First-principles data

compound  symmetry  system  theory  remark  result
Sn4S5Se3  Cm  sheet, 2 layers  PBE+D3(BJ)  -  mean nearest-neighbour (NN) spacing 2.618 Å; z$_{max}$ − z$_{min}$ of the atomic positions 9.224 Å; average spacing between neighboring layers 5.946 Å
rock-salt LaSe(110) slab  Fm-3m  10.6 Å film  LDA  -  mean nearest-neighbour (NN) spacing 2.934 Å; vertical distance between the film's topmost and bottommost nuclei 8.578 Å; minimum atomic pair distance r$_{min}$ 2.856 Å
rock-salt LiBr(001) slab  -  8.1 Å film  PBEsol  -  mean nearest-neighbour (NN) spacing 2.642 Å; vertical distance between the film's topmost and bottommost nuclei 5.515 Å; minimum atomic pair distance r$_{min}$ 2.575 Å
AgSn$_{2}$ intermetallic  Fm-3m  (111) slab, 15.7 Å film  PBE  -  mean nearest-neighbour (NN) spacing 2.910 Å; vertical distance between the film's topmost and bottommost nuclei 13.53 Å; minimum atomic pair distance r$_{min}$ 2.890 Å
Pt2PBr  R3m  sheet, 2 layers  PBE+D3(BJ)  -  mean nearest-neighbour (NN) spacing 2.458 Å; z$_{max}$ − z$_{min}$ of the atomic positions 10.05 Å; average spacing between neighboring layers 6.449 Å
TiMoN$_{2}$ (titanium molybdenum nitride)  P-3m1  (10-10) slab, 7.4 Å film  PBEsol  -  mean nearest-neighbour (NN) spacing 2.067 Å; vertical distance between the film's topmost and bottommost nuclei 6.117 Å; minimum atomic pair distance r$_{min}$ 1.981 Å
NbMn intermetallic  R-3m  (10-10) slab, 6.0 Å film  PBE  doubtful  mean nearest-neighbour (NN) spacing 2.431 Å; vertical distance between the film's topmost and bottommost nuclei 5.050 Å; minimum atomic pair distance r$_{min}$ 2.345 Å
T′-La$_{2}$CuO$_{4}$(100) slab  -  9.9 Å film  PBEsol  -  mean nearest-neighbour (NN) spacing 2.135 Å; vertical distance between the film's topmost and bottommost nuclei 8.062 Å; minimum atomic pair distance r$_{min}$ 1.860 Å
beta-Si$_{3}$N$_{4}$(0001) slab  -  7.2 Å film  LDA  -  mean nearest-neighbour (NN) spacing 1.669 Å; vertical distance between the film's topmost and bottommost nuclei 6.341 Å; minimum atomic pair distance r$_{min}$ 1.598 Å
WMo2  Fmmm  (010) surface, 6.7 Å film  PBEsol  -  mean nearest-neighbour (NN) spacing 2.657 Å; vertical distance between the film's topmost and bottommost nuclei 4.295 Å; minimum atomic pair distance r$_{min}$ 2.655 Å
TiSeTe  R3m  nanosheet, 5 layers  PBE+D3(BJ)  -  mean nearest-neighbour (NN) spacing 2.627 Å; z$_{max}$ − z$_{min}$ of the atomic positions 29.63 Å; average spacing between neighboring layers 6.556 Å
ilmenite NaSbO3  R-3  (11-20) surface, 5.3 Å film  r2SCAN  -  mean nearest-neighbour (NN) spacing 1.987 Å; vertical distance between the film's topmost and bottommost nuclei 5.070 Å; minimum atomic pair distance r$_{min}$ 1.855 Å
Rh$_{3}$Te$_{2}$ (rhodium telluride)  Cmcm  (100) slab, 7.4 Å film  PBEsol  -  mean nearest-neighbour (NN) spacing 2.550 Å; vertical distance between the film's topmost and bottommost nuclei 6.206 Å; minimum atomic pair distance r$_{min}$ 2.520 Å
ordered Nb$_{0.5}$Ta$_{0.5}$(100) slab  Cmmm  4.9 Å film  PBEsol  -  mean nearest-neighbour (NN) spacing 2.723 Å; vertical distance between the film's topmost and bottommost nuclei 2.900 Å; minimum atomic pair distance r$_{min}$ 2.717 Å
PtCuAl4  Cmme  (110) surface, 6.6 Å film  PBEsol  -  mean nearest-neighbour (NN) spacing 2.469 Å; vertical distance between the film's topmost and bottommost nuclei 5.232 Å; minimum atomic pair distance r$_{min}$ 2.394 Å
In$_{2}$AlN$_{3}$ (indium aluminum nitride)  Cmc2$_{1}$  (100) slab, 15.3 Å film  PBEsol  -  mean nearest-neighbour (NN) spacing 1.971 Å; vertical distance between the film's topmost and bottommost nuclei 13.38 Å; minimum atomic pair distance r$_{min}$ 1.878 Å
monoclinic InGaO$_{3}$(001) slab  C2/m  11.8 Å film  PBEsol  -  mean nearest-neighbour (NN) spacing 1.894 Å; vertical distance between the film's topmost and bottommost nuclei 10.84 Å; minimum atomic pair distance r$_{min}$ 1.814 Å
Sr(001) slab  Fm-3m  18.0 Å film  PBE  -  mean nearest-neighbour (NN) spacing 4.239 Å; vertical distance between the film's topmost and bottommost nuclei 15.07 Å; minimum atomic pair distance r$_{min}$ 4.231 Å
CoAl$_{7}$ intermetallic  P2/m  (110) slab, 9.6 Å film  PBEsol  -  mean nearest-neighbour (NN) spacing 2.527 Å; vertical distance between the film's topmost and bottommost nuclei 7.842 Å; minimum atomic pair distance r$_{min}$ 2.389 Å
hexagonal La$_{2}$O$_{3}$(11-20) slab  P-3m1  9.8 Å film  PBEsol  -  mean nearest-neighbour (NN) spacing 2.321 Å; vertical distance between the film's topmost and bottommost nuclei 7.927 Å; minimum atomic pair distance r$_{min}$ 2.228 Å
In$_{2}$Sb$_{2}$TeSe$_{5}$  -  nanosheet  PBE  -  mean nearest-neighbour (NN) spacing 2.786 Å; z$_{max}$ − z$_{min}$ of the atomic positions 6.929 Å; a 4.065 Å; b-axis lattice constant 7.061 Å; mean bond length at the Te site for 3-fold coordination 3.055 Å; mean bond length at the Se site for 3-fold coordination 2.797 Å
stannite Cu2CdGeSe4  I-42m  (100) surface, 8.6 Å film  PBEsol  -  mean nearest-neighbour (NN) spacing 2.346 Å; vertical distance between the film's topmost and bottommost nuclei 8.725 Å; minimum atomic pair distance r$_{min}$ 2.236 Å
TiCrO$_{4}$ (titanium chromium oxide)  Cmmm  (010) slab, 6.5 Å film  PBE  -  mean nearest-neighbour (NN) spacing 1.855 Å; vertical distance between the film's topmost and bottommost nuclei 5.878 Å; minimum atomic pair distance r$_{min}$ 1.797 Å
InAl2BSb4  R3m  (11-20) surface, 8.4 Å film  LDA  -  mean nearest-neighbour (NN) spacing 2.500 Å; vertical distance between the film's topmost and bottommost nuclei 7.413 Å; minimum atomic pair distance r$_{min}$ 2.220 Å